DFT results

[transition-state theory on ωB97M-V//r2SCAN+rVV10] amorphous HfO2 film surface with an areal OH density of 6.7/nm², reaction HfCl4 → HfCl3* + Cl* at a full inhibitor layer of dichlorodimethylsilane (bound by SiMe2Cl2 + H* → SiC2H6Cl* + HCl; 3.3 per nm²), less one molecule per cell,, 1.19 nm² periodic slab, gas held at 10 Pa (remark: not checked against measurements; an unconfirmed saddle; one patch of a glass that a learned potential made; with estimated vibrations): log10 k_fwd (k_fwd in s⁻¹, adsorbed reactant) at 250 °C = 1.4
[transition-state theory on optB88-vdW//r2SCAN+rVV10] clean Ru(0001), reaction [C2H5O]* + HfCl4 → Cl* + [C2H5O]HfCl3 at a full inhibitor layer of ethanol (bound by EtOH → C2H5O* + ½ H2; 5.7 per nm²), 1.57 nm² periodic slab, gas held at 10 Pa (remark: not checked against measurements; a lower path may exist; from a constrained structure, not a true saddle; the top may be a constrained point on the way into the layer; with estimated vibrations): log10 k_fwd (k_fwd in s⁻¹, adsorbed reactant) at 250 °C = 9.2
[transition-state theory on ωB97M-V//r2SCAN+rVV10] amorphous SiO2 film surface with an areal OH density of 4.1/nm², reaction Mo(MeCp)(CO)2(NO) → Mo(MeCp)(CO)(NO)* + CO (Mo(MeCp)(CO)2(NO) = dicarbonyl(methylcyclopentadienyl)(nitrosyl)molybdenum) at a full inhibitor layer of acetic acid (bound by AcOH + OH* → C2H3O2* + H2O; 3.4 per nm²), less one molecule per cell,, 1.45 nm² periodic slab, gas held at 10 Pa (remark: not checked against measurements; an unconfirmed saddle; one patch of a glass that a learned potential made; the slab has a lower form; with estimated vibrations): log10 k_fwd (k_fwd in s⁻¹, adsorbed reactant) at 250 °C = -4.3
[transition-state theory on optB88-vdW//r2SCAN+rVV10] O-terminated TiN(111) with 1 ML O on the sites of the next N layer and H on 1/3 of the O atoms, reaction O-[C6H11]* + Hf(NMe2)4 → O-Hf(NMe2)3* + [C6H11]NMe2 (Hf(NMe2)4 = tetrakis(dimethylamido)hafnium) at a full inhibitor layer of 3-hexyne (bound by hexyne + H* → C6H11*; 3.1 per nm²), less one molecule per cell,, 1.62 nm² periodic slab, gas held at 10 Pa (remark: not checked against measurements; a surface atom is drawn up, over an unknown barrier; from a constrained structure, not a true saddle; other bonds change too; with estimated vibrations): log10 k_fwd (k_fwd in s⁻¹, adsorbed reactant) at 250 °C = -22.2
[transition-state theory on optB88-vdW//r2SCAN+rVV10] wz-CoO(0001) with 5.7 bridging OH nm⁻², as a model of the native oxide on cobalt, reaction O-H* + RuCpEt(CO)2 → O-Ru(C5H5)(CO)2* + C2H6 (RuCpEt(CO)2 = dicarbonyl(cyclopentadienyl)(ethyl)ruthenium), 1.40 nm² periodic slab, gas held at 10 Pa (remark: r2SCAN+rVV10 missed its lab check on sticking probabilities; this method nearly closes the oxide's gap; with estimated vibrations): log10 k_fwd (k_fwd in s⁻¹, adsorbed reactant) at 250 °C = -2.7
[transition-state theory on ωB97M-V//r2SCAN+rVV10] amorphous Si3N4 with 4.3×10¹⁴ cm⁻² NH2 and 4.3×10¹⁴ cm⁻² NH, reaction [C6H12BO2]* + Ru(tmm)(CO)3 → [C6H12BO2]Ru(tmm)(CO)2* + CO (Ru(tmm)(CO)3 = tricarbonyl(trimethylenemethane)ruthenium) at a full inhibitor layer of pinacolborane (bound by HBpin + H* → BC6H12O2* + H2; 1.7 per nm²), less one molecule per cell,, 1.16 nm² periodic slab, gas held at 10 Pa (remark: not checked against measurements; its edge-sharing tetrahedra may be unusually reactive; one patch of a glass that a learned potential made; the slab has a lower form; with estimated vibrations): log10 k_fwd (k_fwd in s⁻¹, adsorbed reactant) at 250 °C = -4.4
[transition-state theory on optB88-vdW//r2SCAN+rVV10] clean Pt(111), reaction Hf(OiPr)4 → Hf(OiPr)3* + OiPr* (Hf(OiPr)4 = tetraisopropoxohafnium), 1.67 nm² periodic slab, gas held at 10 Pa (remark: r2SCAN+rVV10 missed its lab check on sticking probabilities; its electronic state is in doubt; the saddle may be that of another motion; with estimated vibrations): log10 k_fwd (k_fwd in s⁻¹, adsorbed reactant) at 250 °C = 7.2
[transition-state theory on optB88-vdW//r2SCAN+rVV10] clean W(110), reaction [C4H9S]* + Ta(NMe2)5 → NMe2* + [C4H9S]Ta(NMe2)4 (Ta(NMe2)5 = pentakis(dimethylamido)tantalum) at a full inhibitor layer of butanethiol (bound by BuSH → C4H9S* + ½ H2; 6.1 per nm²), less one molecule per cell,, 1.48 nm² periodic slab, gas held at 10 Pa (remark: not checked against measurements; an inhibitor lifts off the surface, over an unknown barrier; from a constrained structure, not a true saddle; the reference layer relaxed to a lower form; with estimated vibrations): log10 k_fwd (k_fwd in s⁻¹, adsorbed reactant) at 250 °C = -69.2